When the reaction HCHO* → CH2* + O* on Mo(110) precovered with 1.7 PhEt per nm² (1.75 nm² cell, PhEt: ethylbenzene) is calculated with optB88-vdW//rev-vdW-DF2 (remark: not checked against measurements; the search may have missed a lower arrangement of the layer), the reaction energy for separately adsorbed reactants and products is -1.62 eV. We ran r2SCAN+rVV10//rev-vdW-DF2 on splitting of chemisorbed SiCl3OH into adsorbed SiCl2OH and a chlorine adatom on Si-terminated Mo5Si3(110) (remark: not checked against measurements) and found that its reaction energy for separately adsorbed reactants and products is -1.66 eV. We ran rev-vdW-DF2//r2SCAN+rVV10 on the reaction OH* + HCOOH → O2CH* + H2O (surface group's replacement) on hydroxylated (0001) surface of wurtzite-type ZnO, bearing 5.6 bridging OH groups per square nanometre (1.08 nm² surface cell) (remark: not checked against measurements; the polar slab has an unscreened field; the product isn't quite the equation's) and found that its reaction energy from separated reactants to separated products is -0.88 eV, its reaction energy from separated reactants to adsorbed products, before desorption is -1.94 eV and its E_des (product) is 1.06 eV. When the etch step (*Ge)2(*GeH)Ge(OH) + HBr(g) → (*Ge)2(*GeH)GeBr + H2O(g) (HBr replacing OH) on germanium (100)-(2×1) surface whose dimers each carry one OH and one H, with OH always on the same side of the row (at the Ge (initially O 1.80 Å, Ge 2.44/2.45/2.52 Å) where the 1.80 Å bond breaks, 1.28 nm² cell area) is calculated with RPBE//r2SCAN+rVV10 (remark: not checked against measurements), the reaction energy from separated reactants to separated products is -0.75 eV, the reaction energy from separated reactants to adsorbed products is -0.85 eV and the energy required to desorb the volatile reaction product is 0.10 eV. We ran optB88-vdW//rev-vdW-DF2 on SiH3Cl(ads) → SiH2Cl(ads) + H(ads) on Si-terminated NbSi2(10-12), N(CH3)2-precovered at 3.9 nm⁻² (surface cell area 1.53 nm²) (remark: not checked against measurements; an adsorbed state may be short-lived) and found that its reaction energy for separately adsorbed reactants and products is -0.53 eV. We ran rev-vdW-DF2 on r2SCAN+rVV10 geometries on the reaction Sr-O + HF → Sr-F + H-O of one molecule with one Sr-O bond in glassy SrTiO3 (for one 2.55 Å bond chosen for a low-energy transition state, attacked Sr bonded to 6 O, leaving O bonded to 1 Ti and 3 Sr at 93°, 100° and 143° to that bond) (remark: the same calculation in r2SCAN+rVV10 missed its lab check on reaction energies; a learned potential made the glass; other bonds change too; the search is unsure in glasses with a metal; the molecule falls apart with no barrier; the attacked bond doesn't fully break) and found that its energy change on reaction, starting from the free gas and the gas-free glass (negative when favoured) is -1.52 eV. We ran RPBE//rev-vdW-DF2 on the reaction N2H4* → NH2NH* + H* on Rh(211) precovered with 1.7 (Cp) per nm² (1.78 nm² cell) (remark: not checked against measurements; the search may have missed a lower arrangement of the layer) and found that its reaction energy for separately adsorbed reactants and products is -0.50 eV. We ran rev-vdW-DF2//r2SCAN+rVV10 on the reaction O-H* + SnMe(NMe2)3 → O-Sn(NMe2)3* + CH4 (first ligand exchange) on hydroxylated rutile-SnO2(110) carrying 4.7 terminal OH nm⁻² and 4.7 bridging OH nm⁻² (1.29 nm² surface cell) (remark: not checked against measurements; other bonds change too; sensitive to the slab's thickness) and found that its reaction energy from separated reactants to separated products is -1.69 eV, its reaction energy from separated reactants to adsorbed products, before desorption is -1.90 eV and its E_des (product) is 0.20 eV. When the reaction CH3* → CH2* + H* on Al/Cu-terminated η2-CuAl(001) (axes b < c < a) is calculated with RPBE//rev-vdW-DF2 (remark: not checked against measurements), the reaction energy for separately adsorbed reactants and products is 0.61 eV. When the reaction Si-C + HCl → Si-Cl + H-C of one molecule with one Si-C bond in amorphous Si46N32C26H28 (SiCN:H, [H] = 21 at.%) (at one 1.96 Å bond picked for a low transition state and as typical, with the attacked Si bonded to 2 N and 2 C, and the leaving C to 1 H and 3 Si at angles of 106°, 114° and 120° to the bond) is calculated with r2SCAN on r2SCAN+rVV10 geometries (remark: the same calculation in r2SCAN+rVV10 missed its lab check on reaction energies; the glass is a bond-switching model; this glass's gap and easiest reactions may be those of defects), the energy change on reaction, starting from the free gas and the gas-free glass (negative when favoured) is -1.02 eV. When the reaction Si-CH3 + HBr → Si-Br + CH4 of one molecule with one Si-CH3 bond in methylated silica glass (SiCOH) with three Si atoms per methyl group (simulation cell Si30C10O55H30) (one typical bond, r = 1.83 Å, θ(Si–C–X) = 110°/111°/111°, nearest neighbors of attacked Si: 3 O and 1 C, of leaving C: 3 H and 1 Si) is calculated with PBE0-D3(BJ) on r2SCAN+rVV10 geometries (remark: the same calculation in r2SCAN+rVV10 missed its lab check on reaction energies; the glass is a bond-switching model), the net reaction energy (zero at infinitely separated molecule and glass, byproduct evolved as free gas, exothermic negative) is -0.93 eV. When the reaction NO* → N* + O* on Ir(100) is calculated with r2SCAN+rVV10//rev-vdW-DF2 (remark: not checked against measurements), the reaction energy for separately adsorbed reactants and products is -0.79 eV.